First-principles data

| crystal | case | method | remark | result |
|---|---|---|---|---|
| amorphous Si3N4 with 4.3×10¹⁴ cm⁻² NH2 and 4.3×10¹⁴ cm⁻² NH | reaction Mo(PhEt)2 → Mo(PhEt)* + PhEt (Mo(PhEt)2 = bis(ethylbenzene)molybdenum) at a full inhibitor layer of acetylacetone (enol) (bound by Hacac + NH2* → C5H7O2* + NH3; 3.4 per nm²), surface cell area 1.16 nm², p = 10 Pa | transition-state theory on HSE06-D3(BJ)//r2SCAN+rVV10 | not checked against measurements; from a constrained structure, not a true saddle; its edge-sharing tetrahedra may be unusually reactive; its electronic state is in doubt; one patch of a glass that a learned potential made; the slab has a lower form; with estimated vibrations | log10 of the first-order rate constant for reaction of the adsorbed species, in s⁻¹, at 250 °C -71.1 |
| Sn ad-cluster of 5 atoms on Ta(110) | adsorbed without reacting with the surface | r2SCAN+rVV10 | this method missed its lab check | energy of the heaped or upright form less the flat-lying form 0.90 eV |